Computed values

compound & case & theory & remark & result \\
\hline
Ga$_2$O$_3$ in the amorphous state & Ga atom (bonded to 5 O at 1.87 to 2.01 Å) (the higher in coupling of 2 such), sample 2, generated by quenching, no defect introduced & r²SCAN & such values missed their lab check; a learned potential made the glass & quadrupole coupling C_Q of ⁷¹Ga 22.7 MHz; field-gradient asymmetry η 0.61 \\
amorphous InGaZnO4 of low density (4.75 g/cm³) & Ga atom (bonded to 4 O; 2.82 Å from the defect) at an O vacancy (charge +2; the missing O was bonded to 2 In and 1 Ga; nearest metals Ga at 2.0 Å, In at 2.4 Å, Zn at 2.8 Å, Ga at 2.8 Å and In at 2.8 Å) & r²SCAN & such values missed their lab check; a learned potential made the glass; includes a lasting rearrangement of the glass & quadrupole coupling C_Q of ⁷¹Ga 8.2 MHz; field-gradient asymmetry η 0.71 \\
a-Ga-Zn-O (cation ratio Ga:Zn = 5:1) & Ga atom (bonded to 4 O; 3.95 Å from the defect) at an O vacancy holding one H (charge +1; as H on metal; the missing O was bonded to 3 Ga; nearest metals Ga at 2.0 Å, Ga at 2.4 Å, Ga at 2.5 Å, Ga at 3.1 Å and Zn at 3.5 Å) & LAK on r2SCAN geometries & such values missed their lab check; a learned potential made the glass & quadrupole coupling C_Q of ⁷¹Ga 15.5 MHz \\
In-Ga-Zn oxide (amorphous, 2:2:1 metal atomic ratio) & Ga atom (bonded to 4 O; 3.78 Å from the defect) at interstitial H (charge -1; as H on metal; nearest metals Zn at 1.6 Å, In at 2.3 Å, In at 2.6 Å, Ga at 3.4 Å and In at 3.6 Å) & HSE06 on r2SCAN geometries & such values missed their lab check; a learned potential made the glass; usually not the lowest form at this charge & quadrupole coupling C_Q of ⁷¹Ga 17.2 MHz \\
a-Ga-Zn-O (cation ratio Ga:Zn = 1:1) & Ga atom (bonded to 4 O; 3.94 Å from the defect) at interstitial H (charge -1; as H on metal; nearest metals Zn at 1.7 Å, Zn at 1.9 Å, Ga at 2.4 Å, Ga at 3.2 Å and Zn at 3.3 Å) & HSE06 on r2SCAN geometries & such values missed their lab check; a learned potential made the glass; usually not the lowest form at this charge & quadrupole coupling C_Q of ⁷¹Ga -21.2 MHz \\
amorphous In-Ga-Zn oxide (In:Ga:Zn = 2:3:1) & Ga atom (bonded to 4 O; 3.03 Å from the defect) at interstitial H (charge +1; as a hydroxyl; nearest metals Ga at 2.6 Å, In at 2.6 Å, Ga at 2.7 Å, In at 2.8 Å and In at 3.0 Å) & r²SCAN & such values missed their lab check; a learned potential made the glass & quadrupole coupling C_Q of ⁷¹Ga 12.4 MHz; field-gradient asymmetry η 0.23 \\
In-Ga-Zn oxide (amorphous, 1:3:6 metal atomic ratio) & Ga atom (bonded to 4 O; 3.64 Å from the defect) at an O vacancy holding one H (charge -1; as H on metal; the missing O was bonded to 1 Ga and 3 Zn; nearest metals Ga at 1.7 Å, Zn at 2.0 Å, Zn at 2.7 Å, Zn at 3.1 Å and Zn at 3.2 Å) & HSE06 on r2SCAN geometries & such values missed their lab check; a learned potential made the glass; it may ionize in a larger cell; metals trap two of the electrons, and in HSE06 such forms are almost never as stable as charge +1 & quadrupole coupling C_Q of ⁷¹Ga -13.9 MHz \\
In-Ga-Zn oxide (amorphous, 1:2:1 metal atomic ratio) & Ga atom (bonded to 4 O; 3.64 Å from the defect) at an O vacancy holding two H (charge 0; as two H on metals; the missing O was bonded to 1 Ga and 3 Zn; nearest metals Zn at 1.7 Å, Zn at 1.9 Å, Zn at 1.9 Å, Ga at 2.4 Å and In at 3.5 Å) & r²SCAN & such values missed their lab check; a learned potential made the glass; includes a lasting rearrangement of the glass & quadrupole coupling C_Q of ⁷¹Ga 11.5 MHz; field-gradient asymmetry η 0.55 \\
a-Ga-Zn-O (cation ratio Ga:Zn = 1:2) & Ga atom (bonded to 4 O; 2.80 Å from the defect) at interstitial H (charge +1; as a hydroxyl; nearest metals Zn at 2.3 Å, Ga at 2.4 Å, Ga at 2.8 Å, Zn at 3.0 Å and Zn at 3.1 Å) & HSE06 on r2SCAN geometries & such values missed their lab check; a learned potential made the glass; includes a lasting rearrangement of the glass & quadrupole coupling C_Q of ⁷¹Ga 7.6 MHz \\
In-Ga-Zn oxide (amorphous, 4:2:3 metal atomic ratio) & Ga atom (bonded to 5 O; 3.36 Å from the defect) at an O vacancy holding one H (charge -1; as H on metal; the missing O was bonded to 3 In and 1 Zn; nearest metals In at 2.2 Å, In at 2.2 Å, Zn at 2.3 Å, In at 2.3 Å and Ga at 3.2 Å) & r²SCAN & such values missed their lab check; a learned potential made the glass; it may ionize in a larger cell; metals trap two of the electrons, and in HSE06 such forms are almost never as stable as charge +1 & quadrupole coupling C_Q of ⁷¹Ga 11.3 MHz; field-gradient asymmetry η 0.36 \\
In-Ga-Zn oxide (amorphous, 1:1:2 metal atomic ratio) & Ga atom (bonded to 4 O; 2.59 Å from the defect) at interstitial H (charge -1; as a hydroxyl; nearest metals Zn at 2.6 Å, Zn at 2.6 Å, Ga at 2.6 Å, Ga at 2.6 Å and In at 2.9 Å) & r²SCAN & such values missed their lab check; a learned potential made the glass; metals trap two of the electrons, and in HSE06 such forms are almost never as stable as charge +1; includes a lasting rearrangement of the glass & quadrupole coupling C_Q of ⁷¹Ga 18.3 MHz; field-gradient asymmetry η 0.65 \\
amorphous In-Ga-Zn oxide (In:Ga:Zn = 1:3:2) & Ga atom (bonded to 5 O; 3.91 Å from the defect) at an O vacancy holding two H (charge 0; as two H on metals; the missing O was bonded to 2 Ga and 1 Zn; nearest metals Ga at 1.7 Å, Zn at 2.0 Å, Ga at 2.0 Å, Ga at 3.1 Å and In at 3.4 Å) & r²SCAN & such values missed their lab check; a learned potential made the glass & quadrupole coupling C_Q of ⁷¹Ga 9.0 MHz; field-gradient asymmetry η 0.88 \\
In-Ga-Zn oxide (amorphous, 5:1:6 metal atomic ratio) & Ga atom (neighbours O at 1.85, 1.86 and 1.87 Å; H at 1.63 Å; nearest metal In at 3.02 Å; 1.63 Å from the defect) at an O vacancy holding one H (charge +1; as H on metal; the missing O was bonded to 1 In, 1 Ga and 1 Zn; nearest metals Zn at 1.8 Å, Ga at 2.0 Å, In at 2.7 Å, Zn at 3.3 Å and Zn at 3.4 Å) & HSE06 on r2SCAN geometries & such values missed their lab check; a learned potential made the glass & quadrupole coupling C_Q of ⁷¹Ga -13.9 MHz; field-gradient asymmetry η 0.62 \\
In-Ga-Zn oxide (amorphous, 4:1:1 metal atomic ratio) & Ga atom (bonded to 4 O; 3.92 Å from the defect) at an O vacancy holding one H (charge +1; as H on metal; the missing O was bonded to 3 In and 1 Ga; nearest metals In at 2.2 Å, In at 2.2 Å, In at 2.3 Å, Ga at 2.4 Å and In at 3.1 Å) & r²SCAN & such values missed their lab check; a learned potential made the glass & quadrupole coupling C_Q of ⁷¹Ga 14.0 MHz; field-gradient asymmetry η 0.73 \\
In-Ga-Zn oxide (amorphous, 2:1:3 metal atomic ratio) & Ga atom (bonded to 5 O; to 4 O without the defect; 3.98 Å from the defect) at an O vacancy (charge +2; the missing O was bonded to 1 In and 2 Zn; nearest metals Zn at 2.2 Å, Zn at 2.3 Å, In at 2.4 Å, Zn at 3.1 Å and In at 3.1 Å) & LAK on r2SCAN geometries & such values missed their lab check; a learned potential made the glass & quadrupole coupling C_Q of ⁷¹Ga 14.4 MHz \\
amorphous In-Ga-Zn oxide (In:Ga:Zn = 2:1:1) & Ga atom (bonded to 4 O at 1.82 to 1.94 Å), defect-free, quenched sample 1 & r2SCAN with semicore states & such values missed their lab check; a learned potential made the glass; the sign means little, as η is near 1 & quadrupole coupling C_Q of ⁷¹Ga -17.3 MHz \\
a-In-Ga-O (cation ratio In:Ga = 1:2) & Ga atom (bonded to 4 O; 3.99 Å from the defect) at an O vacancy (charge 0; the missing O was bonded to 2 In and 2 Ga; nearest metals Ga at 1.5 Å, In at 1.9 Å, In at 2.3 Å, Ga at 2.5 Å and Ga at 3.4 Å) & LAK on r2SCAN geometries & such values missed their lab check; a learned potential made the glass & quadrupole coupling C_Q of ⁷¹Ga 15.9 MHz \\
a-Ga-Zn-O (cation ratio Ga:Zn = 2:1) & Ga atom (bonded to 5 O; 2.52 Å from the defect) at an O vacancy (charge +2; the missing O was bonded to 3 Ga; nearest metals Ga at 2.4 Å, Ga at 2.5 Å, Ga at 2.6 Å, Ga at 2.8 Å and Zn at 3.0 Å) & LAK on r2SCAN geometries & such values missed their lab check; a learned potential made the glass; includes a lasting rearrangement of the glass & quadrupole coupling C_Q of ⁷¹Ga 24.8 MHz \\
a-In-Ga-O (cation ratio In:Ga = 1:5) & Ga atom (bonded to 5 O; 3.23 Å from the defect) at an O vacancy holding two H (charge +2; as one H on metal and a hydroxyl; the missing O was bonded to 1 In and 3 Ga; nearest metals Ga at 1.9 Å, Ga at 2.2 Å, Ga at 2.3 Å, In at 2.5 Å and Ga at 3.6 Å) & r²SCAN & such values missed their lab check; a learned potential made the glass & quadrupole coupling C_Q of ⁷¹Ga -7.6 MHz; field-gradient asymmetry η 0.67 \\
a-Ga-Zn-O (cation ratio Ga:Zn = 1:5) & Ga atom (bonded to 4 O at 1.81 to 1.90 Å), sample 2, generated by quenching, no defect introduced & r²SCAN & such values missed their lab check; a learned potential made the glass & quadrupole coupling C_Q of ⁷¹Ga -17.0 MHz; field-gradient asymmetry η 0.79 \\
In-Ga-Zn oxide (amorphous, 3:2:1 metal atomic ratio) & Ga atom (bonded to 4 O; 3.10 Å from the defect) at an O vacancy holding one H (charge -1; as H on metal; the missing O was bonded to 2 In, 1 Ga and 1 Zn; nearest metals Ga at 2.1 Å, In at 2.1 Å, Zn at 2.4 Å, In at 2.5 Å and In at 3.6 Å) & r²SCAN & such values missed their lab check; a learned potential made the glass; metals trap two of the electrons, and in HSE06 such forms are almost never as stable as charge +1; includes a lasting rearrangement of the glass & quadrupole coupling C_Q of ⁷¹Ga -10.4 MHz; field-gradient asymmetry η 0.77 \\
In-Ga-Zn oxide (amorphous, 2:1:2 metal atomic ratio) & Ga atom (bonded to 4 O; 3.60 Å from the defect) at an O vacancy holding one H (charge +1; as H on metal; the missing O was bonded to 1 In, 1 Ga and 1 Zn; nearest metals Ga at 1.6 Å, Zn at 2.0 Å, In at 2.4 Å, Zn at 3.5 Å and Zn at 3.7 Å) & HSE06 on r2SCAN geometries & such values missed their lab check; a learned potential made the glass & quadrupole coupling C_Q of ⁷¹Ga -7.6 MHz \\
a-In-Ga-O (cation ratio In:Ga = 1:1) & Ga atom (bonded to 5 O at 1.88 to 2.09 Å) (the higher in coupling of 2 such), sample 1, generated by quenching, no defect introduced & LAK on r2SCAN geometries & such values missed their lab check; a learned potential made the glass & quadrupole coupling C_Q of ⁷¹Ga -8.1 MHz \\
In-Ga-Zn oxide (amorphous, 3:1:1 metal atomic ratio) & Ga atom (bonded to 4 O; 2.69 Å from the defect) at an O vacancy holding two H (charge +2; as one H on metal and a hydroxyl; the missing O was bonded to 2 In and 2 Zn; nearest metals In at 2.0 Å, Zn at 2.2 Å, In at 2.4 Å, Zn at 2.7 Å and Zn at 3.1 Å) & LAK on r2SCAN geometries & such values missed their lab check; a learned potential made the glass & quadrupole coupling C_Q of ⁷¹Ga 18.1 MHz \\